Computed values

crystal	symmetry	theory	result
ordered Na0.5Li0.5BaBr3	#14	r2SCAN+rVV10	Ba 5p electron count per atom (filled states) 6.0; centroid of the occupied Ba 5p PDOS (E_VBM = 0) -11.18 eV; Br 4p electron count per atom (filled states) 5.8; centroid of the occupied Br 4p PDOS (E_VBM = 0) -1.12 eV
Heusler Cu2MnSn	-	DFT (r2SCAN)	Cu 3d electron count per atom (filled states) 9.8; Cu 3d-band center vs. EF (occupied states) -3.88 eV; Mn 3d electron count per atom (filled states) 5.6; Mn 3d-band center vs. EF (occupied states) -3.56 eV; Sn 5s electron count per atom (filled states) 1.5; Sn 5s-band center vs. EF (occupied states) -8.75 eV
Mo9Ta	#11	DFT (r2SCAN)	Ta 5d electron count per atom (filled states) 3.9; Ta 5d-band center vs. EF (occupied states) -2.62 eV; Mo 4d electron count per atom (filled states) 5.2; Mo 4d-band center vs. EF (occupied states) -2.85 eV
Nb2Au	I4/mmm	DFT (r2SCAN)	Nb 4d electron count per atom (filled states) 4.3; Nb 4d-band center vs. EF (occupied states) -1.93 eV; Au 5d electron count per atom (filled states) 9.5; Au 5d-band center vs. EF (occupied states) -5.34 eV
Ge3In6Pt5Y7	#174	DFT (r2SCAN)	In 5p electron count per atom (filled states) 2.2; In 5p-band center vs. EF (occupied states) -2.82 eV; Ge 4s electron count per atom (filled states) 1.3; Ge 4s-band center vs. EF (occupied states) -8.98 eV; Ge 4p electron count per atom (filled states) 3.1; Ge 4p-band center vs. EF (occupied states) -2.83 eV
H2TeO4	Pc	r2SCAN+rVV10	O 2p electron count per atom (filled states) 5.0; centroid of the occupied O 2p PDOS (E_VBM = 0) -2.70 eV
AcO6TaTi	#5	DFT (r2SCAN)	Ac 6d electron count per atom (filled states) 1.0; centroid of the occupied Ac 6d PDOS (E_VBM = 0) -2.57 eV; Ac 5f electron count per atom (filled states) 0.4; centroid of the occupied Ac 5f PDOS (E_VBM = 0) -1.92 eV; Ti 3d electron count per atom (filled states) 1.9; centroid of the occupied Ti 3d PDOS (E_VBM = 0) -2.83 eV
Sr2CaSn9	P4/mmm	DFT (r2SCAN)	Sn 5s electron count per atom (filled states) 1.7; Sn 5s-band center vs. EF (occupied states) -6.87 eV; Sn 5p electron count per atom (filled states) 2.7; Sn 5p-band center vs. EF (occupied states) -2.63 eV
C7H9N3O	#14	r2SCAN+rVV10	C 2p electron count per atom (filled states) 2.7; centroid of the occupied C 2p PDOS (E_VBM = 0) -5.43 eV; H 1s electron count per atom (filled states) 0.6; centroid of the occupied H 1s PDOS (E_VBM = 0) -7.10 eV; O 2p electron count per atom (filled states) 4.7; centroid of the occupied O 2p PDOS (E_VBM = 0) -3.63 eV
F7Na2RhZn	#74	DFT (r2SCAN)	Zn 3d electron count per atom (filled states) 9.9; centroid of the occupied Zn 3d PDOS (E_VBM = 0) -4.17 eV; Rh 4d electron count per atom (filled states) 7.1; centroid of the occupied Rh 4d PDOS (E_VBM = 0) -1.72 eV; F 2p electron count per atom (filled states) 5.7; centroid of the occupied F 2p PDOS (E_VBM = 0) -4.23 eV
Rh3V2Zn	#123	DFT (r2SCAN)	V 3d electron count per atom (filled states) 3.8; V 3d-band center vs. EF (occupied states) -2.28 eV; Rh 4d electron count per atom (filled states) 8.4; Rh 4d-band center vs. EF (occupied states) -3.06 eV; Zn 3d electron count per atom (filled states) 10; Zn 3d-band center vs. EF (occupied states) -7.17 eV
Ge2IrY2	#127	DFT (r2SCAN)	Y 4d electron count per atom (filled states) 2.1; Y 4d-band center vs. EF (occupied states) -2.41 eV; Ir 5d electron count per atom (filled states) 8.1; Ir 5d-band center vs. EF (occupied states) -2.57 eV; Ge 4s electron count per atom (filled states) 1.3; Ge 4s-band center vs. EF (occupied states) -9.15 eV
B3FMg5O9	#62	DFT (r2SCAN)	B 2p electron count per atom (filled states) 1.0; centroid of the occupied B 2p PDOS (E_VBM = 0) -4.37 eV; O 2p electron count per atom (filled states) 5.2; centroid of the occupied O 2p PDOS (E_VBM = 0) -2.54 eV; F 2p electron count per atom (filled states) 5.8; centroid of the occupied F 2p PDOS (E_VBM = 0) -4.08 eV
Ba3GeO5	#160	DFT (r2SCAN)	O 2p electron count per atom (filled states) 5.3; centroid of the occupied O 2p PDOS (E_VBM = 0) -1.96 eV
InOY4Zn	#63	DFT (r2SCAN)	In 5p electron count per atom (filled states) 2.7; In 5p-band center vs. EF (occupied states) -1.42 eV; O 2p electron count per atom (filled states) 4.9; O 2p-band center vs. EF (occupied states) -5.91 eV
Rb2BaSnSb2	Pmc21	r2SCAN+rVV10	Rb 4p electron count per atom (filled states) 6.0; centroid of the occupied Rb 4p PDOS (E_VBM = 0) -12.73 eV; Ba 5p electron count per atom (filled states) 6.0; centroid of the occupied Ba 5p PDOS (E_VBM = 0) -13.75 eV; Sn 5s electron count per atom (filled states) 1.7; centroid of the occupied Sn 5s PDOS (E_VBM = 0) -7.03 eV